| Formula | Case | Functional | Remark | Result |
|---|---|---|---|---|
| amorphous gallium-zinc oxide (1:2 Ga:Zn) | Zn atom (bonded to 4 O; 2.57 Å from the defect) at interstitial H (charge -1; as a hydroxyl; nearest metals Zn at 2.5 Å, Zn at 2.6 Å, Ga at 2.7 Å, Zn at 2.7 Å and Ga at 2.7 Å) | r2SCAN | not checked against measurements; a learned potential made the glass; metals trap two of the electrons, and in HSE06 such forms are almost never as stable as charge +1; includes a lasting rearrangement of the glass; without the cell's charged background, about 0.2 eV higher per unit of positive charge; with the core hole its sign may differ | initial-state Zn 1s binding-energy shift (relative to its element's mean in the defect-free film) 0.30 eV; initial-state Zn 1s binding-energy shift (relative to the same atom without the defect) 0.26 eV |
| Mg_i in amorphous WO3 | charge q = +2, E_F − E_VBM = E_g/2, mean of the per-cell minimum-energy sites | HSE06 on r2SCAN geometries | not checked against measurements; a learned potential made the glass | solution energy (against a free Mg atom) -8.85 eV |
| defect complex of an oxygen vacancy and an added hydrogen atom near the a-HfO2/a-SiO2 heterointerface | 2.0 Å deep in a-HfO2, measured from interface 1 | HSE06 | one site in one model; the passivant doesn't stay bonded at the defect | net spin moment (charge state +2) 1 μB; length of the H atom's shortest bond, to O (charge state +2) 0.986 Å; intrinsic atomic orbital (IAO) charge of the H atom (charge state +2) 0.30 e; largest Hirshfeld spin of one atom, on Hf (charge state +2) 0.40 μB |
| clean Al(111) | ordered monolayer of the phosphonic acid C6H7O3P (R-PO(OH)2 → RPO3H* + ½ H2, R = phenyl), 3.63 molecules/nm², 1 per cell | r2SCAN+rVV10 on rev-vdW-DF2 geometries | this kind of calculation missed its lab check; such changes were mostly too negative; a thicker slab binds a little more weakly | change in work function on coating -1.89 eV |
| a free-standing (010) film of 6 cation layers cut from antipolar orthorhombic (Pbca) Hf0.5Zr0.5O2 | indexed on a 10.0 × 5.2 × 5.1 Å cell, Hf and Zr in alternate planes, at +3% biaxial strain, bare | r2SCAN on r2SCAN+rVV10 geometries | not checked against measurements; it may have no barrier to the lower form; only metastable | magnitude of the difference between its faces' vacuum levels 0.04 eV |
| AlH2(acetylacetonate) adsorbed on Al-terminated Ni2Al3(10-11) | acac: acetylacetonate | detailed balance with unit sticking on rev-vdW-DF2 | this method missed its lab check on binding energies; a bond is so stretched that an adsorbate may be little more than its pieces | log10 of the desorption rate constant in s⁻¹ (200 °C) -11.9; log10 of the desorption rate constant in s⁻¹ (300 °C) -6.4; log10 of the desorption rate constant in s⁻¹ (400 °C) -2.5 |
| Ta-doped Ru(0001)/bilayer graphene coincidence interface | 1 solute atom/0.82 nm², supercell matching 13:16 surface cells, rotation θ = 13.9°, ε(graphene) = -1%, -1% | rev-vdW-DF2 | not checked against measurements; an idealized interface, with no sites tried inside the graphene | segregation energy from a substitutional site in bulk Ru (negative if bound) (most stable site) -0.54 eV |
| thermal (non-plasma) ALD of Cu onto Cu(111) with sequential Cu(hfac)2 and H2O2 exposures, Cu(hfac)2 first | doses: 10 Pa for 2 s then 100 Pa for 10 s, with 5 s purges, hfac: hexafluoroacetylacetonate | a mean-field microkinetic model on optB88-vdW//rev-vdW-DF2 (worse than guessing on published processes) | this model missed its lab check; the precursor already loosens a ligand as it lands; the model has no sink for the precursor's carbon, so any that stays limits growth; saturation is unsure, as dense layers rebuild the surface; self-limited growth | net Cu growth per cycle (300 °C) 1.2 atoms/nm²; net Cu growth per cycle (400 °C) 0.97 atoms/nm² |
| amorphous In-Ga-Zn oxide (In:Ga:Zn = 4:1:1) | O atom (bonded to 1 In and 3 Ga; 3.91 Å from the defect) at interstitial H (charge -1; as H on metal; nearest metals In at 1.9 Å, In at 2.0 Å, In at 2.7 Å, In at 2.9 Å and In at 3.5 Å) | r2SCAN | such values missed their lab check; a learned potential made the glass; usually not the lowest form at this charge | quadrupole coupling C_Q of ¹⁷O -3.41 MHz; field-gradient asymmetry η 0.85 |
| amorphous indium-zinc oxide (2:1 In:Zn) | Zn atom (neighbours O at 1.89, 2.06 and 2.08 Å; H at 1.74 Å; nearest metal Zn at 2.94 Å; 1.74 Å from the defect) at an O vacancy holding two H (charge +2; as one H on metal and a hydroxyl; the missing O was bonded to 1 In and 2 Zn; nearest metals Zn at 1.7 Å, In at 2.1 Å, Zn at 2.5 Å, In at 3.4 Å and In at 3.5 Å) | r2SCAN | such values missed their lab check; a learned potential made the glass | quadrupole coupling C_Q of ⁶⁷Zn -16.4 MHz; field-gradient asymmetry η 0.56 |
| gaseous RuF3(OH) | name: trifluoro(hydroxo)ruthenium | binary-encounter-Bethe (BEB) theory on G0W0 levels//ωB97X-D3(BJ) | not checked against measurements; a ground state's spin is unsure | electron-impact ionization rate coefficient (Maxwellian electrons, kT = 2 eV) 5.7e-17 m³/s; electron-impact ionization rate coefficient (Maxwellian electrons, kT = 3 eV) 7.7e-16 m³/s; electron-impact ionization rate coefficient (Maxwellian electrons, kT = 5 eV) 7.3e-15 m³/s; electron-impact ionization rate coefficient (Maxwellian electrons, kT = 10 eV) 5e-14 m³/s |
| 4H-SiC | Ga_Si-Ga_Si, 4H polytype, charge -1, spin 1/2, on the hexagonal site of Si and the hexagonal site of Si, about Cs symmetry, nucleus: Ga with 4 C at 1.98 to 2.03 Å, part of the defect, 2.01 Å from the atom with the most spin, mean of 2 alike | r2SCAN on HSE06 geometries | the isotropic part lacks core polarization; in a test radical the isotropic part was over 25% off the all-electron value | isotropic ⁶⁹Ga hyperfine coupling a -99.1 MHz; axial ⁶⁹Ga hyperfine coupling b (A∥ = a + 2b) 21.0 MHz |